First-principles data

* Hf7TiO16 (P1): r²SCAN (remark: signs depend on the cell's orientation) piezoelectric stress coefficient (e11) 0.07 C/m², piezoelectric stress coefficient (e12) -1.47 C/m², piezoelectric stress coefficient (e13) -1.67 C/m², piezoelectric stress coefficient (e14) -0.31 C/m², piezoelectric stress coefficient (e15) 0.29 C/m², piezoelectric stress coefficient (e16) -0.18 C/m²
* HfMgN2 (No. 166), electrons in the conduction band: HSE06 + spin-orbit coupling highest power factor over relaxation time (300 K) 11 ×10¹⁰ W/(m K² s), highest power factor over relaxation time (600 K) 30 ×10¹⁰ W/(m K² s), highest power factor over relaxation time (900 K) 53 ×10¹⁰ W/(m K² s)
* In4AsP3 (P-43m), electrons: r²SCAN + spin-orbit coupling Seebeck coefficient at 900 K (doping 1e+18 per cm³) -300 μV/K, Seebeck coefficient at 900 K (doping 1e+19 per cm³) -138 μV/K
* Ba3ZnTa2O9 (barium zinc tantalate) (No. 164), electrons in the conduction band: r²SCAN + spin-orbit coupling Seebeck coefficient at 300 K (doping 1e+18 per cm³) -495 μV/K, Seebeck coefficient at 300 K (doping 1e+19 per cm³) -300 μV/K, Seebeck coefficient at 300 K (doping 1e+20 per cm³) -136 μV/K, Seebeck coefficient at 300 K (doping 1e+21 per cm³) -79 μV/K
* Al2Br8RbTl (No. 148): r²SCAN+rVV10 (remark: has imaginary modes; without LO-TO splitting) top optical phonon 417 cm-1
* FNa5O16Si4Y4 (No. 82), electrons in the conduction band: HSE06 + spin-orbit coupling Seebeck coefficient at 300 K (doping 1e+18 per cm³) -407 μV/K, Seebeck coefficient at 300 K (doping 1e+19 per cm³) -216 μV/K, Seebeck coefficient at 300 K (doping 1e+20 per cm³) -70 μV/K
* orthorhombic PdSe2 (Pbca), holes: r²SCAN + spin-orbit coupling (remark: The undoped crystal's own electrons and holes change the coefficient by 10 μV/K or more up to 10²⁰ per cm³ at 300 K, up to 10²⁰ at 600 K and up to 10²⁰ at 900 K, and the second set's often at heavier doping and lower temperature too. Those values, of which some even have their sign reversed, hang on the overlap, and on giving electrons and holes the same relaxation time. r2SCAN can close a real gap. HSE06 gives these bands a gap of 0.57 eV) Seebeck coefficient at 300 K (doping 1e+18 per cm³) -39 μV/K, Seebeck coefficient at 300 K (doping 1e+19 per cm³) -14 μV/K, Seebeck coefficient at 300 K (doping 1e+20 per cm³) 98 μV/K, Seebeck coefficient at 300 K (doping 1e+21 per cm³) 24 μV/K
* La3MnGaS7 (P63): r²SCAN and HSE06 largest longitudinal e 1.77 C/m², largest longitudinal d 50.1 pC/N, largest shear d 52.6 pC/N, size of hydrostatic d 15.2 pC/N, largest longitudinal g 166 mV m/N, largest thickness coupling k2 18.2 %